First-principles data

compound, case, functional, remark, elastic tensor component C44 [GPa], elastic tensor component C55 [GPa], elastic tensor component C66 [GPa]
polar o-phase of HfO2 (space group Pca2_1) doped with Ta at 12.5% of cation sites and charge-balanced by vacancies on 3.12% of cation sites, "at zero stress, single quasirandom Hf27Ta4O64 supercell without domain walls, tensor axes: 1 long axis, 3 along P (P = 0 in fluorite)", r2SCAN+rVV10, not checked against measurements, 90, 94, 134
"ZrO2 (polar orthorhombic, No. 29) doped with Y and Mo on 12.5% and 6.25% of the cation sites respectively", "at zero stress, single quasirandom Zr26Y4Mo2O64 supercell without domain walls, tensor axes: 1 long axis, 3 along P (P = 0 in fluorite)", HSE06 hybrid DFT, not checked against measurements, 70, 46, 90
polar orthorhombic (Pca21) Hf0.5Zr0.5O2 with Y on 6.25% of the cation sites and compensating vacancies on 1.56% of the O sites, "biaxially strained (0%) (111) film, one Hf15Zr15Y2O63 special quasi-random supercell, monodomain state, direction 1 the long axis and direction 3 the polar axis, with P measured from fluorite", r2SCAN meta-GGA, not checked against measurements, 85, 77, 114
polar orthorhombic (Pca21) HfO2 with Si on 6.25% of the cation sites, "(001) film at -2% biaxial strain, one quasi-random Hf30Si2O64 cell, single domain, axis 1 the long one and 3 along the polarization as counted from fluorite", r2SCAN meta-GGA, not checked against measurements, 93, 75, 128
"HfO2 (polar orthorhombic, No. 29) doped with In and Nb on 12.5% and 12.5% of the cation sites respectively", "at zero stress, single quasirandom Hf24In4Nb4O64 supercell without domain walls, tensor axes: 1 long axis, 3 along P (P = 0 in fluorite)", r2SCAN+rVV10, not checked against measurements, 91, 87, 128
ZrO2 in the polar orthorhombic (Pca2₁) phase with anion-site N (6.25%) and compensating vacancies on 3.12% of the O sites, "zero stress, Zr32O58N4 supercell, single domain, axis 1 ∥ long axis, axis 3 ∥ P (fluorite reference)", DFT-LDA, not checked against measurements; the polar phase is strongly distorted; a more distorted form of the stress-free polar phase is lower, 71, 70, 97
"polar orthorhombic (Pca2_1) HfO2, Al on 3.12% of cation sites, Gd on 3.12% of cation sites, compensating O vacancies on 1.56% of O sites", "at zero stress, single quasirandom Hf30AlGdO63 supercell without domain walls, tensor axes: 1 long axis, 3 along P (P = 0 in fluorite)", r2SCAN meta-GGA, not checked against measurements, 87, 75, 118
polar orthorhombic (Pca21) Hf0.5Zr0.5O2 with Y on 12.5% of the cation sites and compensating vacancies on 3.12% of the O sites, "biaxially strained (+2%) (111) film, one Hf14Zr14Y4O62 special quasi-random supercell, monodomain state, direction 1 the long axis and direction 3 the polar axis, with P measured from fluorite", r2SCAN meta-GGA, not checked against measurements; the polar phase is strongly distorted, 62, 40, 68
polar orthorhombic (Pca21) ZrO2 with Mg on 3.12% of the cation sites and compensating vacancies on 1.56% of the O sites, "biaxially strained (+1%) (111) film, one Zr31MgO63 special quasi-random supercell, monodomain state, direction 1 the long axis and direction 3 the polar axis, with P measured from fluorite", r2SCAN+rVV10, not checked against measurements, 77, 71, 107
"ZrO2 (polar orthorhombic, No. 29) doped with La and Ta on 6.25% and 6.25% of the cation sites respectively", "biaxially strained (+2%) (001) film, one Zr28La2Ta2O64 special quasi-random supercell, monodomain state, direction 1 the long axis and direction 3 the polar axis, with P measured from fluorite", GGA-PBEsol, not checked against measurements, 72, 54, 85
polar orthorhombic (Pca21) ZrO2 with Co on 9.38% of the cation sites and compensating vacancies on 4.69% of the O sites, "stress-free, one quasi-random Zr29Co3O61 cell, single domain, axis 1 the long one and 3 along the polarization as counted from fluorite", r2SCAN+rVV10, not checked against measurements, 63, 68, 88
"ZrO2 (polar orthorhombic, No. 29) doped with Ca and Mo on 3.12% and 3.12% of the cation sites respectively", "at zero stress, single quasirandom Zr30CaMoO64 supercell without domain walls, tensor axes: 1 long axis, 3 along P (P = 0 in fluorite)", r2SCAN+rVV10, not checked against measurements, 83, 82, 119
polar orthorhombic (Pca21) Hf0.5Zr0.5O2 with Sc on 12.5% of the cation sites and compensating vacancies on 3.12% of the O sites, "biaxially strained (0%) (001) film, one Hf14Zr14Sc4O62 special quasi-random supercell, monodomain state, direction 1 the long axis and direction 3 the polar axis, with P measured from fluorite", r2SCAN+rVV10, not checked against measurements, 70, 61, 93
polar orthorhombic (Pca21) Hf0.5Zr0.5O2 with Be on 3.12% of the cation sites and compensating vacancies on 1.56% of the O sites, "biaxially strained (0%) (001) film, one Zr16Hf15BeO63 special quasi-random supercell, monodomain state, direction 1 the long axis and direction 3 the polar axis, with P measured from fluorite", GGA-PBEsol, not checked against measurements, 80, 76, 111